## low-density amorphous SiO2, one He atom, at one cell's bottleneck, in a ring of 8 Si and 8 O atoms, centred 2.31 Å from the nearest atom of the undisturbed glass, closest contact He to O 2.44 Å
transition-state theory on r²SCAN+rVV10 results
remark: not checked against measurements; the glass is a bond-switching model; may be far too high, as there is hardly a barrier; uncertain by an order of magnitude or more; a real film may be far more permeable
log10 permeability coefficient (mol m⁻¹ s⁻¹ Pa⁻¹) for that cell at 25 °C, dilute gas: -15.1
log10 permeability coefficient (mol m⁻¹ s⁻¹ Pa⁻¹) for that cell at 200 °C, dilute gas: -14.3
log10 permeability coefficient (mol m⁻¹ s⁻¹ Pa⁻¹) for that cell at 400 °C, dilute gas: -13.8
log10 permeability coefficient (mol m⁻¹ s⁻¹ Pa⁻¹) for that cell at 900 °C, dilute gas: -13.3